Simulation summary

Formula  Case  Theory  Remark  Result
tetragonal strontium titanium oxide  Mo atom occupying a Ti lattice site (Mo_Ti), charge +1, spin 1/2, about C1 symmetry, nucleus: Ti with 6 O at 1.89 to 2.02 Å, 3.92 Å from the atom with the most spin  HSE  hardly checked against measurements for such a metal; some of the distortion may be the host's own  isotropic part of the ⁴⁷Ti hyperfine tensor 1.65 MHz; ⁴⁷Ti anisotropic hyperfine coupling b (A∥ = a + 2b) 0.38 MHz
rutile titania  Pt atom occupying a Ti lattice site (Pt_Ti), charge -1, spin 1/2, about D2h symmetry, nucleus: Ti with 6 O at 1.88 to 1.99 Å, 3.58 Å from the atom with the most spin, mean of 4 alike  r²SCAN on HSE06 geometries  hardly checked against measurements for such a metal; much of the isotropic part may be the PAW potential's error; the orbital term is left out, and may be large; in a test radical the isotropic part was over 25% off the all-electron value  isotropic part of the ⁴⁷Ti hyperfine tensor 2.66 MHz